In3AlPAs3 (R3m), +3% uniaxial strain along [1-100] by HISS -> calculated Eg^dir 1.328 eV, energy relative to the unstrained structure 7.249 meV atom⁻¹, uniaxial tensile stress (negative in compression) 3.016 GPa